binary-encounter-Bethe (BEB) theory on Hartree-Fock orbitals with an ωB97M-V threshold predicts that gaseous GaCl2(StBu) (name: (tert-butanethiolato)dichlorogallium) (remark: not checked against measurements) has a total electron-impact ionization cross section at 70 eV of 22.0 Å², a total electron-impact ionization cross section at 100 eV of 21.3 Å², a total electron-impact ionization cross section at 200 eV of 16.9 Å², a total electron-impact ionization cross section at 500 eV of 9.96 Å² and a total electron-impact ionization cross section at 1000 eV of 6.09 Å². binary-encounter-Bethe (BEB) theory on Hartree-Fock orbitals with an ωB97M-V threshold gives gaseous CMe (name: methylcarbon) (remark: not checked against measurements) a total electron-impact ionization cross section at 70 eV of 4.96 Å², a total electron-impact ionization cross section at 100 eV of 4.81 Å², a total electron-impact ionization cross section at 200 eV of 3.79 Å², a total electron-impact ionization cross section at 500 eV of 2.21 Å² and a total electron-impact ionization cross section at 1000 eV of 1.33 Å². binary-encounter-Bethe (BEB) theory on Hartree-Fock orbitals with an ωB97M-V threshold predicts that gaseous SiMe3(StBu) (name: (tert-butanethiolato)trimethylsilane) (remark: not checked against measurements) has a total electron-impact ionization cross section at 70 eV of 26.0 Å², a total electron-impact ionization cross section at 100 eV of 25.1 Å², a total electron-impact ionization cross section at 200 eV of 19.5 Å², a total electron-impact ionization cross section at 500 eV of 11.2 Å² and a total electron-impact ionization cross section at 1000 eV of 6.75 Å². binary-encounter-Bethe (BEB) theory on Hartree-Fock orbitals with an ωB97M-V threshold gives gaseous ZnMe(iPr) (name: isopropyl(methyl)zinc) (remark: not checked against measurements) a total electron-impact ionization cross section at 70 eV of 14.2 Å², a total electron-impact ionization cross section at 100 eV of 13.9 Å², a total electron-impact ionization cross section at 200 eV of 11.3 Å², a total electron-impact ionization cross section at 500 eV of 6.88 Å² and a total electron-impact ionization cross section at 1000 eV of 4.28 Å². binary-encounter-Bethe (BEB) theory on Hartree-Fock orbitals with an ωB97M-V threshold predicts that gaseous AlF(NH2)2 (name: diamidofluoroaluminium) (remark: not checked against measurements) has a total electron-impact ionization cross section at 70 eV of 8.22 Å², a total electron-impact ionization cross section at 100 eV of 8.24 Å², a total electron-impact ionization cross section at 200 eV of 6.83 Å², a total electron-impact ionization cross section at 500 eV of 4.16 Å² and a total electron-impact ionization cross section at 1000 eV of 2.56 Å². binary-encounter-Bethe (BEB) theory on Hartree-Fock orbitals with an ωB97M-V threshold gives gaseous SnCl2(PMe3) (name: dichloro(trimethylphosphine)tin) (remark: not checked against measurements) a total electron-impact ionization cross section at 70 eV of 22.3 Å², a total electron-impact ionization cross section at 100 eV of 21.1 Å², a total electron-impact ionization cross section at 200 eV of 16.1 Å², a total electron-impact ionization cross section at 500 eV of 9.15 Å² and a total electron-impact ionization cross section at 1000 eV of 5.47 Å². binary-encounter-Bethe (BEB) theory on Hartree-Fock orbitals with an ωB97M-V threshold gives gaseous InMe2(OSiMe3) (name: dimethyl(trimethylsiloxo)indium) (remark: not checked against measurements) a total electron-impact ionization cross section at 70 eV of 22.9 Å², a total electron-impact ionization cross section at 100 eV of 22.5 Å², a total electron-impact ionization cross section at 200 eV of 18.0 Å², a total electron-impact ionization cross section at 500 eV of 10.7 Å² and a total electron-impact ionization cross section at 1000 eV of 6.55 Å². binary-encounter-Bethe (BEB) theory on Hartree-Fock orbitals with an ωB97M-V threshold predicts that gaseous As2 (name: diarsenic) (remark: not checked against measurements) has a total electron-impact ionization cross section at 70 eV of 8.32 Å², a total electron-impact ionization cross section at 100 eV of 7.45 Å², a total electron-impact ionization cross section at 200 eV of 5.27 Å², a total electron-impact ionization cross section at 500 eV of 2.83 Å² and a total electron-impact ionization cross section at 1000 eV of 1.65 Å². binary-encounter-Bethe (BEB) theory on Hartree-Fock orbitals with an ωB97M-V threshold gives gaseous Hf(SiH3)Cl3 (name: trichloro(silyl)hafnium) (remark: not checked against measurements; Hartree-Fock's electronic state may differ from DFT's) a total electron-impact ionization cross section at 70 eV of 16.8 Å², a total electron-impact ionization cross section at 100 eV of 16.0 Å², a total electron-impact ionization cross section at 200 eV of 12.3 Å², a total electron-impact ionization cross section at 500 eV of 7.05 Å² and a total electron-impact ionization cross section at 1000 eV of 4.23 Å². binary-encounter-Bethe (BEB) theory on Hartree-Fock orbitals with an ωB97M-V threshold predicts that gaseous SiH2F(NsBu2) (name: (di-sec-butylamino)fluorosilane) (remark: not checked against measurements) has a total electron-impact ionization cross section at 70 eV of 26.5 Å², a total electron-impact ionization cross section at 100 eV of 26.1 Å², a total electron-impact ionization cross section at 200 eV of 21.0 Å², a total electron-impact ionization cross section at 500 eV of 12.4 Å² and a total electron-impact ionization cross section at 1000 eV of 7.55 Å². binary-encounter-Bethe (BEB) theory on Hartree-Fock orbitals with an ωB97M-V threshold predicts that gaseous TiCl3(NC4H8) (name: trichloro(pyrrolidino)titanium) (remark: not checked against measurements; Hartree-Fock's electronic state may differ from DFT's) has a total electron-impact ionization cross section at 70 eV of 23.0 Å², a total electron-impact ionization cross section at 100 eV of 22.6 Å², a total electron-impact ionization cross section at 200 eV of 18.0 Å², a total electron-impact ionization cross section at 500 eV of 10.6 Å² and a total electron-impact ionization cross section at 1000 eV of 6.41 Å². binary-encounter-Bethe (BEB) theory on Hartree-Fock orbitals with an ωB97M-V threshold gives gaseous PMe2(NHMe) (name: dimethyl(methylamino)phosphine) (remark: not checked against measurements) a total electron-impact ionization cross section at 70 eV of 14.5 Å², a total electron-impact ionization cross section at 100 eV of 14.0 Å², a total electron-impact ionization cross section at 200 eV of 11.0 Å², a total electron-impact ionization cross section at 500 eV of 6.36 Å² and a total electron-impact ionization cross section at 1000 eV of 3.83 Å².